Compound & Symmetry & Theory & Remark & Energy of mixing from VIr and VCo in the P4/mmm structure [meV/atom] \\
\hline
V$_{3}$CoIr$_{2}$ & C2/m & RPA@r2SCAN & doubtful: the cell and its end members may not have kept one structure & -26.21 \\